DFT results

crystal & symmetry & functional & ΔE$_f$ [eV per atom] \\
\hline
Bi$_2$Au$_2$O$_2$SSe & P4mm, #99 & SevenNet-0+D3(BJ) (machine-learned potential) & -0.62 \\